1. Cu (111), bare, reaction EtOH → OEt* + H* (by O-H scission; EtOH = ethanol), lateral cell area: 0.88 nm²: r²SCAN+rVV10 Bader charge of the reacting Cu atom at the transition state 0.18 e, Bader charge of the reacting O atom at the transition state -1.08 e, Bader charge of the reacting H atom at the transition state 0.10 e